Calculated properties

crystal  case  functional  remark  result
V_O–N complex near the a-SiO<sub>2</sub>/a-InGaZnO<sub>4</sub> interface, model 2  1.2 Å into the a-InGaZnO<sub>4</sub> from interface 1  HSE06  one site in one model; one charge is only metastable; the glass itself may hold the carrier; the defect moves or rebonds away from this site; a nearby site is lower; a lower state of another sort isn't counted; includes a wider rearrangement of the stack; an unsure charge correction; its depth differs with its charge; this method missed its lab check  (+4/+3) charge transition level above the VBM of amorphous InGaZnO<sub>4</sub> 3.56 eV
an O vacancy with 2 N in place of 2 O beside it near the interface of amorphous Al2O3 on amorphous InGaZnO4  1.2 Å into the amorphous Al2O3 from interface 1  TASK  one site in one model; the glass itself may hold the carrier; includes a wider rearrangement of the stack; an unsure charge correction; the same calculation in HSE06 missed its lab check  (+4/0) charge transition level above the VBM of amorphous InGaZnO<sub>4</sub> 0.70 eV
near-interfacial V_O defect containing 2 added F atoms, a-HfO<sub>2</sub> on a-InGaZnO<sub>4</sub>  2.0 Å into the a-InGaZnO<sub>4</sub> from interface 2  r2SCAN  one site in one model; the glass itself may hold the carrier; the defect moves or rebonds away from this site; involves a charge at which the stack's own anions bond to each other; the same calculation in HSE06 missed its lab check  (+2/0) charge transition level above the VBM of amorphous InGaZnO<sub>4</sub> 0.86 eV